First-principles data

Calculations on the (011) facet of Ca₂NiIrO₆ (space group P2₁/c) with r²SCAN yield a surface energy σ of 1.24 J/m². Calculations on Ti₂Ga₅ (space group Cmcm) with r²SCAN yield a magnetic moment per atom of 0.00 μB per atom. Calculations on KLi₂BO₃ (space group Pnma) with r²SCAN yield a shear modulus G of 23 GPa and a Young's modulus of 59 GPa. Calculations on SrAg2SnS4 (space group I222) with an optimally tuned hybrid with spin-orbit coupling yield a calculated band-gap energy of 1.49 eV. Calculations on As_Ge in Sr₂GeO₄ (space group Pna2₁) with r2SCAN, against HSE06's band edges yield a position of the defect's donor level below E_CBM of 1.51 eV, an acceptor level above the VBM of 3.96 eV and a deepest defect level measured from the nearest band edge of 1.51 eV. Calculations on Ca2CdN2 (space group I4/mmm) with optB86b-vdW yield a formation enthalpy of -0.71 eV per atom. Calculations on the (001) facet of ordered Hf₂.₅Zr₀.₅C₂ (space group C2/m) with r²SCAN yield a surface energy σ of 2.22 J/m². Calculations on Co₃Ir (space group Pm-3m) with r²SCAN yield a bulk modulus of 225 GPa. Calculations on pre-perovskite PbTiO₃ with r²SCAN yield an electronic dielectric permittivity εel (r2SCAN meta-GGA) of 5.31. In the lab, PbTiO3 (P4mm) shows an electronic permittivity of 6.25. With r²SCAN, we obtain for Hf₇Se (space group Fm-3m) a crystal density of 13.01 g cm⁻³, a signed distance to the hull of all other phases (positive above) of 311 meV per atom, a cohesion energy of 5.92 eV per atom and a density of states at the Fermi level of 1.14 per eV per atom. Calculations on FeSnSbO₆ (space group P-31c) with HSE06 (on a learned potential's structures, which DFT didn't relax again where its forces were small, with any size correction from that potential's own relaxations, and in HSE06's lattice) (remark: here with no correction for the supercell's size) yield a HSE06 migration energy for vacancy-mediated O diffusion along the most favorable pathway of 1.54 eV. With r²SCAN, we obtain for corundum-type Mg₄Ta₂O₉ an electron self-trapping energy of 0.65 eV and a depth of the electron polaron state below the conduction band minimum of 1.89 eV. With RPBE, we obtain for the (112) facet of SrZnIn₃ (space group I4mm) (remark: relaxed again to a volume 9% larger than its try's) a RPBE adsorption energy of C of 3.87 eV. Calculations on BaAu₂SiSe₄ (space group I222) with r2SCAN+rVV10 yield a shear modulus G of 11 GPa and a Young's modulus of 30 GPa. With r2SCAN with independent particles and HSE06's gap, at 589 nm, we obtain for BiMg₂VO₆ (space group Cmcm) (gap: HSE06, wavelength: 589, thickness: 500) a refractive index at 589 nm (for photon energies below the direct gap) of 2.05 and an optical birefringence at λ = 589 nm (provided ħω is below the direct bandgap) of 0.062. Calculations on Fe₃Pd₄ (space group C2/m) with r²SCAN yield a bulk modulus of 175 GPa. Calculations on NdPt3Al2 (space group P6/mmm) with r²SCAN yield a crystal density of 12.18 g cm⁻³, a signed distance to the hull of all other phases (positive above) of 10 meV per atom and a density of states at the Fermi level of 0.30 per eV per atom. With derived from a search for surface states (r2SCAN+rVV10), we obtain for In₂AlP₃ (space group Cc) (remark: may differ on a face or cut of like energy) a semilocal Eg(surface)/Eg(bulk) of 82 %. Calculations on Rb3OF (space group C2/c) with r²SCAN yield a formation enthalpy of -1.73 eV per atom. Calculations on ordered PbIn₁.₈₇₅Ga₀.₁₂₅O₅ (space group Cm) with HSE06 yield a calculated electronic band gap Eg with SOC included of 1.61 eV. With r2SCAN+rVV10, we obtain for Fe₂(C₂H₁₀N₂)(SO₄)₂F₂·2H₂O (space group P-1) a crystal density of 2.47 g cm⁻³, a signed distance to the hull of all other phases (positive above) of 80 meV per atom and a cohesion energy of 4.13 eV per atom. With r2SCAN+rVV10, we obtain for Bi₃TeS₆ (space group P2₁/m) a formation enthalpy of -0.26 eV per atom. Calculations on the (0001) facet of Ba₅Nb₃O₁₂F (space group P6₃/m) with DD-RSH-CAM, as a correction to r2SCAN+rVV10 yield an E_vac − E_VBM (DD-RSH-CAM) of 7.93 eV and an E_vac − E_CBM (DD-RSH-CAM) of 0.00 eV. With HSE06+TS (on r2SCAN+rVV10's structures), we obtain for CoMoC2O4N2H8 (space group P21/c) (scheme: MBD-FI, parts: layers) an E_exf (HSE06+TS) of 19.5 meV Å⁻².